Q: What does rev-vdW-DF2 give for AlH2(Me-amd) adsorbed on the Ru(0001) surface (Me-amd: N,N'-dimethylacetamidinate) (remark: some starts fell apart, so it may be short-lived)?
A: The ΔZPE of adsorption is 0.01 eV, the Bader net charge Q_ads is 0.64 e, the work function change upon adsorption at one adsorbate per 1.02 nm² is -1.66 eV and the highest unscaled harmonic adsorbate frequency ω_max is 3057 cm-1.

Q: What does rev-vdW-DF2 give for CH3CH2CH2CH3 adsorbed on Si-terminated hexagonal MoSi2(10-11)?
A: The ΔZPE of adsorption is 0 eV, the Bader net charge Q_ads is -0.04 e, the work function change upon adsorption at one adsorbate per 1.07 nm² is -0.14 eV and the highest unscaled harmonic adsorbate frequency ω_max is 2999 cm-1.

Task: estimate the rev-vdW-DF2 result for adsorbed CH3CH2CH3 on the silicon-terminated (210) surface of TiSi (indexed with b < c < a).
Answer: ΔZPE of adsorption 0.01 eV, Bader net charge Q_ads -0.05 e, work function change upon adsorption at one adsorbate per 0.97 nm² -0.42 eV and highest unscaled harmonic adsorbate frequency ω_max 3006 cm-1

Q: What does rev-vdW-DF2 give for iodine adatom on the (110) face of NiAl with both aluminum and nickel in the terminating layer?
A: The ΔZPE of adsorption is 0.01 eV, the Bader net charge Q_ads is -0.39 e, the work function change upon adsorption at one adsorbate per 0.94 nm² is -0.20 eV and the highest unscaled harmonic adsorbate frequency ω_max is 103 cm-1.

Task: estimate the rev-vdW-DF2 result for CH3CH2CH2CH3 adspecies on the Si termination of CoSi2(111).
Answer: ΔZPE of adsorption 0.01 eV, Bader net charge Q_ads -0.05 e, work function change upon adsorption at one adsorbate per 1.12 nm² -0.11 eV and highest unscaled harmonic adsorbate frequency ω_max 3001 cm-1

Task: estimate the rev-vdW-DF2 result for adsorbed SiH2I2 on the Si-terminated (011) facet of IrSi (axes chosen so that b < a < c) (remark: some starts fell apart, so it may be short-lived).
Answer: ΔZPE of adsorption -0.02 eV, Bader net charge Q_ads 0.09 e, work function change upon adsorption at one adsorbate per 1.57 nm² -0.41 eV and highest unscaled harmonic adsorbate frequency ω_max 2163 cm-1

Q: What does rev-vdW-DF2 give for CH3CHCHC(CH3)O adsorbed on Al-terminated θ-CuAl2(001)?
A: The ΔZPE of adsorption is 0.02 eV, the Bader net charge Q_ads is -1.60 e, the work function change upon adsorption at one adsorbate per 1.46 nm² is -0.35 eV and the highest unscaled harmonic adsorbate frequency ω_max is 3038 cm-1.

Task: estimate the rev-vdW-DF2 result for CH3NH2 adsorbed on Al/Co-terminated CoAl(110).
Answer: ΔZPE of adsorption 0.09 eV, Bader net charge Q_ads 0.08 e, work function change upon adsorption at one adsorbate per 0.91 nm² -0.99 eV and highest unscaled harmonic adsorbate frequency ω_max 3371 cm-1

Q: What does rev-vdW-DF2 give for cyclo-CH2CH2CH2CH2CHCH_ads at the N/Ti-terminated TiN(100) surface?
A: The ΔZPE of adsorption is 0.01 eV, the Bader net charge Q_ads is -0.06 e, the work function change upon adsorption at one adsorbate per 1.07 nm² is -0.34 eV and the highest unscaled harmonic adsorbate frequency ω_max is 3058 cm-1.

Task: estimate the rev-vdW-DF2 result for SiHCl3 adspecies on the Si termination of NbSi2(10-12) (remark: some starts fell apart, so it may be short-lived).
Answer: ΔZPE of adsorption 0.02 eV, Bader net charge Q_ads -0.04 e, work function change upon adsorption at one adsorbate per 1.53 nm² -0.26 eV and highest unscaled harmonic adsorbate frequency ω_max 2236 cm-1

Q: What does rev-vdW-DF2 give for WOF4 adsorbed on Si-terminated tetragonal WSi2(112)?
A: The ΔZPE of adsorption is 0.01 eV, the Bader net charge Q_ads is -0.23 e, the work function change upon adsorption at one adsorbate per 1.24 nm² is 0.76 eV and the highest unscaled harmonic adsorbate frequency ω_max is 998 cm-1.

Q: What does rev-vdW-DF2 give for Al(CH3)Cl2 adsorbed on Mo(321) (remark: some starts fell apart, so it may be short-lived)?
A: The ΔZPE of adsorption is -0.01 eV, the Bader net charge Q_ads is -0.48 e, the work function change upon adsorption at one adsorbate per 1.11 nm² is -0.04 eV and the highest unscaled harmonic adsorbate frequency ω_max is 3012 cm-1.